Simulation summary

compound & symmetry & theory & calculated band gap [eV] \\
\hline
RbCs₃TeHI & I4mm & rMGGAC & 3.17 \\